Simulation summary

With r²SCAN+rVV10, we obtain for ZrMoGe (Pnma) an electronic density of states near the Fermi level (within about 0.4 eV) of 0.437 states/eV per atom.
Calculations on Ta8NiB6 (C2/m) (far pair) with PBEsol yield an electronic density of states near the Fermi level (within about 0.4 eV) of 0.418 states/eV per atom and a pair interaction energy (negative = attractive) of -0.313 eV.